r2SCAN meta-GGA run on VW2MoSi8 [P4/mmm] finished: density of states within about 0.4 eV of the Fermi energy = 0.216 states/eV per atom
HSE06 hybrid DFT run on monoclinic ScInGaN3 [Cc, monoclinic], neutral In-site vacancy (VIn), periodic cell with 36 atoms (remark: doubtful) finished: computed max. energy gap near EF = 1.439 eV
HSE12 run on rhombohedral VTa2NbC4(11-20) [R-3m, rhombohedral], 4.6 Å slab finished: WF = 4.0 eV
HSE06 hybrid DFT run on SrMg2Ag4, (100) surface slab, approximately 11 Å thick, indexed in the ordered unit cell, with Au on the outermost Ag sites finished: WF = 4.1 eV
MACE-MPA-0 (machine-learned potential) run on tetragonal B4CO4 [I-4, tetragonal] finished: E_f = -1.7 eV/atom
DFT-LDA run on A15 V3Al, Ag incorporated on the Al sublattice (Ag(Al)), 25% Ag substitution finished: density of states within about 0.4 eV of the Fermi energy = 1.294 states/eV per atom, total spin magnetic moment of the cell = 0.000 Bohr magnetons, max. atomic spin moment ms = 0.000 Bohr magnetons
DFT (PBEsol) run on tetragonal HfCoGe2 [P4/nmm, tetragonal] finished: density of states within about 0.4 eV of the Fermi energy = 0.541 states/eV per atom
DFT (PBEsol) run on tetragonal YSc4Ir5 [P4/mmm, tetragonal] finished: C44 = 80.24 GPa, isotropic Poisson ratio (VRH) = 0.294, polycrystalline P-wave velocity = 4.830 km s⁻¹, transverse sound velocity vt of the polycrystalline aggregate = 2.607 km s⁻¹, Debye temperature from elastic wave velocities = 338.3 K
vdW-DF run on CaMnF6 [P312], Sr substituting for Ca, 1 in 6 finished: computed max. energy gap near EF = 2.416 eV, computed electronic gap between occupied and empty levels = 2.416 eV
HISS run on tetragonal Ag3CuZn12 [P4/mmm, tetragonal], Cd incorporated on the Zn sublattice (CdZn) (site 2 of 5), 8.33% Cd substitution finished: density of states within about 0.4 eV of the Fermi energy = 0.222 states/eV per atom
MACE-MPA-0 (machine-learned potential) run on orthorhombic Ti2CoNi3Al10 [Amm2, orthorhombic] finished: bulk modulus B0 = 132 GPa
SG4 run on Sc2SnO2 [I4/mmm], (100) surface, 3.6 Å film finished: surface energy = 1.0 J/m²